Compound, Space group, System, Functional, Remark, Result, experiment
MgSnZn2O4, P-42m, at 4 GPa, PBE, doubtful, hole eff. mass (directional harmonic avg.) 1.709 m0, -
CuI, "P3m1, No. 156", -1% (0001) biaxial strain, r²SCAN+D3(BJ), -, hole eff. mass (directional harmonic avg.) 0.703 m0; E_strain 1.725 meV per atom; direction-averaged in-plane stress σip (positive for tension) -0.928 GPa, "unstrained CuI (γ, F-43m): hole mass 1.4 m_e"
tetragonal BaTiO3, P4mm, -, PBE, doubtful, hole eff. mass (directional harmonic avg.) 1.269 m0, -
LaPbAlZrO6, F-43m, -, LDA, -, hole eff. mass (directional harmonic avg.) 0.823 m0, -
Al8Te3Se3S2, "Pm, No. 6", -, PBE+D3(BJ), -, hole eff. mass (directional harmonic avg.) 0.436 m0, -
ordered Ti0.5Zr0.5O2, "R-3m, No. 166", -, r2SCAN, -, hole eff. mass (directional harmonic avg.) 0.726 m0, -
ordered Ge0.75Si0.25O2, "R-3, No. 148", "ε = +1.6% along [1-100], all other strain components zero", PBE+D3(BJ), -, hole eff. mass (directional harmonic avg.) 0.837 m0, -
Ba2LaNbO6, C2/m, -2.4% biaxial strain in the (001) plane, PW91, -, hole eff. mass (directional harmonic avg.) 2.396 m0, -
ZnSiO3, "R32, No. 155", -, PBE, doubtful, hole eff. mass (directional harmonic avg.) 1.308 m0, -
ZnLiP, "F-43m, No. 216", "(001) plane strained biaxially by +2%, remaining dimensions unchanged", mBJ, -, hole eff. mass (directional harmonic avg.) 0.306 m0, -
InF3, "Pm-3m, No. 221", -2% (110) biaxial strain, PBE, doubtful, hole eff. mass (directional harmonic avg.) 2.946 m0, -
Al3AuLi2O6, "C2/m, No. 12", -, PW91, -, hole eff. mass (directional harmonic avg.) 0.405 m0, -
HfSiC2, "R3m, No. 160", -, PBEsol, doubtful, hole eff. mass (directional harmonic avg.) 1.155 m0, -
ZrGeSi2O8, "Pm, No. 6", -, PBE, -, hole eff. mass (directional harmonic avg.) 1.750 m0, -
CdSr2P2, "Ibam, No. 72", -, PBE+D3, -, hole eff. mass (directional harmonic avg.) 0.397 m0, -
Sc3LuLa4O12, "P-1, No. 2", -, r2SCAN, -, hole eff. mass (directional harmonic avg.) 1.156 m0, -